Simulation summary

When NbLuO$_{3}$ (Ima2) (gap: HSE06, wavelength: 589, thickness: 500) is calculated with r²SCAN with spin-orbit coupling, by independent particles and with the shift to HSE06's gap, at 589 nm, the refractive index at 589 nm, if that lies below the direct gap with spin-orbit coupling is 2.92 and the birefringence at 589 nm, if that lies below the direct gap with spin-orbit coupling is 1.187.